r2SCAN+rVV10 predicts that Li6MgTe4 (R-3m) has an electron DOS mass of 2.05 m_0, a m*_DOS,h of 1.07 m_0, a smallest vertical gap to the next band up among states near the conduction band edge of 0.17 eV, a minimum directional electron effective mass of 0.45 m_0, an effective electron mass mn* in the direction of largest mass of 2.24 m_0 and an energy separation between the CBM and the opposite-spin conduction band edge of 0.00 eV.
r2SCANh gives Bi8Ga15IrO36 (P2) a total magnetic moment per atom of 0.0 μ_B/atom.
r2SCAN meta-GGA predicts that Ta3Ru8Sn5 (Cm) has a ΔEf of -0.3 eV atom⁻¹.
DFT-LDA gives the (001) Cu2Mg3 surface (C2/m) a work function of 3.7 eV.
r2SCAN meta-GGA predicts that Ir8Li3Si8Ta5Ti3 (Pmm2) has a ρ of 11.26 g/cm³, an energy relative to the most stable decomposition products of 27 meV/atom and an atomisation energy per atom of 6.53 eV atom⁻¹.
r2SCAN meta-GGA predicts that the (0001) B6Co14Fe3Ni6 surface (R-3m) (remark: on (0001), with the saddle 0.01 eV below the gas) has an Ea(H2O(g) dissociative adsorption, r2SCAN) of 0.00 eV.
r2SCAN meta-GGA predicts that Co3Fe5 (Im-3m) has a bulk modulus of 206 GPa.
r2SCAN+rVV10 gives F4Ge9Se16 (I-4) a volume per atom of 25 Å3/atom.
r2SCAN meta-GGA predicts that Ba4P2S (I-42d) has an elastic shear modulus of 20 GPa and a Young's modulus E of 49 GPa.
r2SCAN+rVV10 gives the (0001) CsGa2Pt surface (P-3m1) a work function of 2.5 eV.
r2SCAN meta-GGA gives LuYO2 (R-3m) a volume per atom of 18 Å3/atom.
r2SCAN+rVV10 gives Ba5OZn3 (P4/nmm) a ΔEf of -0.7 eV atom⁻¹.
r2SCAN meta-GGA predicts that CsNa4LiLu10O18 (C2/m) has a calculated band-gap energy of 4.5 eV.
r2SCAN meta-GGA predicts that the (001) Ni6Sn5Zr5 surface (I-4m2) (nonmagnetic calculation) has a surface formation energy of 1.7 J m-2.
r2SCAN meta-GGA predicts that the (110) ordered Zr0.5Ti0.5Co2 surface (F-43m) has a surface formation energy of 2.5 J m-2.
r2SCAN meta-GGA predicts that Nb3O6Sr (P6322) has a total magnetic moment per atom of 0.0 μ_B/atom.
r2SCAN meta-GGA predicts that SrY11Zn2Se10 (P4/nmm) has a bulk modulus of 73 GPa.
r2SCAN meta-GGA predicts that Mn2FeRh4Sb (P4/mmm) has a ρ of 9.97 g/cm³, an energy relative to the most stable decomposition products of 38 meV/atom, an atomisation energy per atom of 4.85 eV atom⁻¹ and an electronic DOS g(EF) of 0.41 per eV per atom.
r2SCAN meta-GGA predicts that Ga3BAs4 (Pmn21) has a ρ of 5.36 g/cm³, an energy relative to the most stable decomposition products of 79 meV/atom and an atomisation energy per atom of 3.57 eV atom⁻¹.
HSE06 hybrid DFT predicts that Li2SrO2 (P-3m1) has a ΔEf of -2.2 eV atom⁻¹.
r2SCAN+rVV10 gives BaY2Hf4Se12 (C2/m) (no spin) a ΔEf of -1.8 eV atom⁻¹.
r2SCAN meta-GGA predicts that NiSY2 (Cmcm) has a ρ of 5.34 g/cm³, an energy relative to the most stable decomposition products of 9 meV/atom, an atomisation energy per atom of 5.28 eV atom⁻¹ and an electronic DOS g(EF) of 0.66 per eV per atom.
HSE06 hybrid DFT predicts that O8Si3Sr2 (P21/c) has a calculated direct band gap of 6.28 eV, a calculated Eg (with SOC) of 6.26 eV, a ρ of 3.45 g/cm³ and an energy relative to the most stable decomposition products of 23 meV/atom.
r2SCAN meta-GGA gives CaHf4O9 (I-4) a ΔEf of -3.7 eV atom⁻¹.